Computed values

Q: What does DFT (PBEsol) give for MnTlSn (space group I4mm, tetragonal)?
A: The magnetic moment is 1.2 μB/atom.

Q: What does r²SCAN+rVV10 give for Co2Ga2Ge (space group P-3m1, trigonal)?
A: The mean atomic volume is 13 Å³/atom.

Task: estimate the DFT (PBEsol) result for SrRh2B2 (space group Fddd).
Answer: E_form -0.6 eV per atom

Q: What does DFT (r2SCAN) give for AuInSe2 (space group P1, triclinic)?
A: The static dielectric constant κ is 12.

Q: What does PET-OMat-S (machine-learned potential) give for CaTiAu2Ge (space group I-4m2, tetragonal)?
A: The B0 is 87 GPa.

Q: What does HISS+SOC give for La2GaSi3 (space group Pmm2, orthorhombic)?
A: The theoretical Eg is 0.0 eV.

Q: What does DFT-LDA give for MgZnSn2P3Sb (space group P1, triclinic)?
A: The E_form is -0.2 eV per atom.

Task: estimate the optB88-vdW result for Ti4ZrS5Se5 (space group P3m1, trigonal).
Answer: N(E) within ~0.4 eV of EF 0.347 states/eV per atom